- InGa5P3As3 (P3m1, #156): MACE-MPA-0 (machine-learned potential) volume 23.2 Å³ per atom
- tantalum niobium silicide (TaNb2Si6) (C222, #21): OFR2 density of states within about 0.2 eV of the Fermi level 0.362 states/eV per atom